According to rev-vdW-DF2, a nanosheet of HfSSe in C2/m (thickness 1 layer) has a m_e* of 0.34 m0.

At the PBEsol level, ScYCaTe₂Se₂ in P2/m (remark: doubtful) shows a m_e* of 0.32 m0.

According to PBEsol+D3, AgKCsSbCl₆ in F4̄3m has a m_e* of 0.35 m0.

According to LDA, Pt₄KCsSe₆ in R3m has a m_e* of 0.34 m0.

At the PBEsol level, a nanosheet of Ga₂In₂SeS₃ shows a m_e* of 0.21 m0.

At the PBEsol level, ScGa2In3N6 in C2/m shows a m_e* of 0.14 m0.

According to rVV10, a sheet of Ge2SSe in Pmc21 (3 layers) (remark: doubtful) has a m_e* of 0.35 m0.

At the r2SCAN level, Ga₂InScO₆ in R3 shows a m_e* of 0.31 m0.

According to rev-vdW-DF2, a sheet of 2H-MoTe2 in P63/mmc (1 layer) has a m_e* of 0.58 m0.

At the LDA level, MgAlInS4 in Imma shows a m_e* of 0.36 m0.

According to r2SCAN, ordered InP₀.₂As₀.₈ in R3m (remark: doubtful: the gap is so narrow that the bands may be inverted) has a m_e* of 0.02 m0.

At the r2SCAN level, Al₄Sc₂GaInO₁₂ in P1̄ shows a m_e* of 0.40 m0.

At the TASK level, Sc₂AsPO₈ in I4̄m2 shows a m_e* of 0.85 m0.

At the PBE level, CsPbIBr2 in P4/mmm shows a m_e* of 0.19 m0.

According to r2SCAN+rVV10, Bi₂Sb₂SeTe₅ in C2/m (remark: doubtful: the gap is so narrow that the bands may be inverted) has a m_e* of 0.10 m0.

According to LDA, MoWTe₂Se₂ in Pm (remark: doubtful) has a m_e* of 0.52 m0.

According to PBE, InScY₂N₄ in Cm has a m_e* of 0.38 m0.

At the GFN1-xTB (tight binding) level, HfGeSi₄N₈ in Pm (remark: doubtful) shows a m_e* of 1.58 m0.

According to r2SCAN, ordered LiSe₀.₅S₀.₅ in P6₃mc has a m_e* of 0.42 m0.

According to PBE, InScGe₂O₇ in C2 has a m_e* of 0.36 m0.

At the PBEsol level, ordered Si₁.₅Ge₁.₅N₄ in C2 shows a m_e* of 0.37 m0.

At the PBEsol level, AlInSe₃ in R3c (remark: doubtful: the gap is so narrow that the bands may be inverted) shows a m_e* of 0.05 m0.

At the rev-vdW-DF2 level, Sn₄ZrHfS₈Se₄ in Cm (remark: doubtful) shows a m_e* of 0.49 m0.

At the PBE level, InAl₃P₂AsSb in Pmm2 shows a m_e* of 0.15 m0.

At the PBE+D4 level, anti-Ruddlesden-Popper Sr₄Sb₂O in I4/mmm shows a m_e* of 0.17 m0.

At the PBEsol level, In2Ga2AlAs5 in Cm (remark: doubtful: the gap is so narrow that the bands may be inverted) shows a m_e* of 0.02 m0.

At the PBE level, thortveitite-type In₂Si₂O₇ shows a m_e* of 0.36 m0.

At the PBE+D3(BJ) level, GaAl₇Te₃Se₃S₂ in Pm shows a m_e* of 0.60 m0.

According to PBEsol, Zn₃LiNaTe₄ in P4̄3m has a m_e* of 0.11 m0.

According to r2SCAN+D4, a sheet of In4Ga2Se5S in Cm (2 layers) has a m_e* of 0.18 m0.

At the PBE+D3(BJ) level, InTe in R3m (remark: doubtful: the gap is so narrow that the bands may be inverted) shows a m_e* of 0.05 m0. As measured, InTe (tetragonal, I4/mcm) has an electron mass of 0.09 m_e.

According to rev-vdW-DF2, PbBaN₂C₂S₂Cl₂ in Pm has a m_e* of 0.83 m0.